Calculated properties

At the r²SCAN + transition-state theory with r²SCAN vibrations level, the Si adatom on the mixed Ir/Si-terminated IrSi(010) surface (MnP structure) (ideal cut) (remark: this method missed its lab check on pure metals' adatoms; the perfect crystal would probably distort at 0 K; this ideal face wouldn't be stable in equilibrium; the crystal distorts easily, so it may depend on the cell; may not be converged with the cell's size) shows a log10 of the surface mass-transport diffusivity δD in cm³/s at 100 °C (along [100], stoichiometric crystal) of -31.8, a log10 of the surface mass-transport diffusivity δD in cm³/s at 300 °C (along [100], stoichiometric crystal) of -24.3 and a log10 of the surface mass-transport diffusivity δD in cm³/s at 400 °C (along [100], stoichiometric crystal) of -22.3.
At the PBEsol + transition-state theory with r²SCAN vibrations level, the Ni adatom on Si-terminated fluorite NiSi2(311) (ideal cut, lowest-energy termination) (remark: the same calculation in r2SCAN missed its lab check on pure metals' adatoms; its lowest form is Ni on Si's site plus Si adatom; which defect holds an off-stoichiometry is unsure; a lower path may exist; a lower form of the defect may exist; this ideal face wouldn't be stable in equilibrium) shows a log10 of the surface mass-transport diffusivity δD in cm³/s at 100 °C (across [0-11], stoichiometric crystal) of -42.6, a log10 of the surface mass-transport diffusivity δD in cm³/s at 300 °C (across [0-11], stoichiometric crystal) of -31.4 and a log10 of the surface mass-transport diffusivity δD in cm³/s at 400 °C (across [0-11], stoichiometric crystal) of -28.3.